1. monoclinic Al2Au2SSe2Te in C2: PET-MAD-S 1.6 (machine-learned potential) V/N 24.5 Å^3/atom